Computed values

Q: What does r²SCAN give for LaCuZn₂ in Cmcm?
A: The real permittivity ε′ at 633 nm is -4.1 and the imaginary relative permittivity (2nk) at 633 nm is 31.

Q: What does r²SCAN give for Zr₅InSn₃ in P6₃/mcm?
A: The real permittivity ε′ at 633 nm is 3.3 and the imaginary relative permittivity (2nk) at 633 nm is 20.

Q: What does r²SCAN give for Sc₄In in I4/m?
A: The real permittivity ε′ at 633 nm is -3.9 and the imaginary relative permittivity (2nk) at 633 nm is 20.

Q: What does r²SCAN give for CaMgPt₂P₂ in Pmc2₁?
A: The real permittivity ε′ at 633 nm is 13 and the imaginary relative permittivity (2nk) at 633 nm is 20.

Task: estimate the r²SCAN result for Ca₂Pd₂Sn in Immm.
Answer: real permittivity ε′ at 633 nm -5.2 and imaginary relative permittivity (2nk) at 633 nm 9.1

Q: What does r²SCAN give for HfZr₂PdCu₂Al₃ in Amm2?
A: The real permittivity ε′ at 633 nm is 1.2 and the imaginary relative permittivity (2nk) at 633 nm is 21.

Task: estimate the r²SCAN result for CuAl in P4/mmm.
Answer: real permittivity ε′ at 633 nm -25 and imaginary relative permittivity (2nk) at 633 nm 30

Q: What does r²SCAN give for ZrTa₂Ru₂ in Cmcm?
A: The real permittivity ε′ at 633 nm is 9.5 and the imaginary relative permittivity (2nk) at 633 nm is 27.